WGeSi, (100) thin film, t ≈ 8 Å, outermost Ge atoms replaced with Pd | PBE | E<sub>vac</sub> − E<sub>F</sub> 4.6 eV